Task: estimate the r2SCAN shifted to the HSE06 gap result for ScOF in Pbca.
Answer: long-wavelength index of refraction 1.83, ε$_{inf}$ 3.35, refractive index at 589 nm 1.85, Δn(λ → ∞) 0.038, double refraction for 589 nm light 0.041 and ν$_{d}$ 48

Task: estimate the r2SCAN meta-GGA result for sodium calcium titanium phosphide (Na$_{4}$Ca$_{2}$TiP$_{4}$) in #9.
Answer: E$_{form}$ -0.97 eV/atom

Task: estimate the r2SCAN meta-GGA result for calcium manganese phosphide (Ca$_{5}$MnP$_{4}$) in #8.
Answer: E$_{form}$ -1.21 eV/atom

Q: What does r2SCAN+rVV10 give for C$_{3}$I$_{6}$OY$_{7}$ in #51?
A: The 4d-projected local density of states at the Fermi level per eV per yttrium atom is 0.52, the 2p-projected local density of states at the Fermi level per eV per carbon atom is 0.035, the 2p-projected local density of states at the Fermi level per eV per oxygen atom is 0.045 and the 5p-projected local density of states at the Fermi level per eV per iodine atom is 0.025.